We ran dielectric-dependent r²SCAN hybrid on r²SCAN geometries on In_Si at the C core of the vacancy-type Frank partial in SiC in P63mc, #186 (4H polytype, b = 1/4[0001], ξ along ⟨11-20⟩, faulted (0001) plane, lowest-energy core among those searched, 12.3 Å line length per defect) (remark: the same calculation in r2SCAN missed its lab check in Si) and found that its defect–dislocation binding energy for q = -1, positive for attraction is 1.80 eV.
When Si-site Mn at a perfect (undissociated) screw dislocation in Si in Fd-3m, #227 (Burgers vector 1/2⟨110⟩, line along ⟨110⟩, core structure: glide set, reconstructed with a double period, one defect per 15.4 Å of line) is calculated with HSE06 on r²SCAN geometries (remark: the same calculation in r2SCAN missed its lab check), the defect–dislocation binding energy for q = 0, positive for attraction is 1.53 eV.
We ran HSE06 on r²SCAN geometries on Ni_i at the As core of the vacancy-type Frank partial in GaAs in F-43m, #216 (partial with b = 1/3⟨111⟩ bounding a (111) stacking fault, ξ ∥ ⟨110⟩, lowest-energy core of those found, 1 defect per 16.0 Å of line length) (remark: the same calculation in r2SCAN missed its lab check in Si; the clean core has a lower form, which was corrected for; includes the potential of a charged line, which depends on the cell) and found that its segregation energy to the dislocation with E_F at VBM + 0.26 eV, sign chosen so that positive means attraction is 1.45 eV and its segregation energy to the dislocation with E_F at VBM + 1.22 eV, sign chosen so that positive means attraction is 1.38 eV.